First-principles data

We ran r2SCAN+rVV10 on the reaction N-HfCl(NH2)2* + NH3 → N-Hf(NH2)3* + HCl (co-reactant's ligand exchange; following N-H* + HfCl4 → N-HfCl3* + HCl and then N-HfCl3* + NH3 → N-HfCl2(NH2)* + HCl and then N-HfCl2(NH2)* + NH3 → N-HfCl(NH2)2* + HCl; the grafted Hf is bonded to one N and three NH2 of the surface) on (0001) surface of β-Si3N4 covered by 6.0 NH2 and 6.0 NH per nm² (1.50 nm² cell) and found that its formed Hf-N bond length in the final state (FS) is 2.11 Å.
When Mo(HCl)N_ads → MoN_ads + HCl_ads on Mo2N(001) (β phase, Mo/N surface termination) is calculated with rev-vdW-DF2, the breaking Mo-Cl bond distance at the TS is 3.21 Å, the magnitude of the TS imaginary frequency with the slab atoms held fixed is 71 cm^-1, the net adsorbate charge at the transition state from Bader analysis is -0.60 e and the ΔZPE‡ (forward) is -0.02 eV.